First-principles data

compound & space group & method & μ0M [T] \\
\hline
Cl6PuRbSc & #163 & r2SCAN+U & 0.23 \\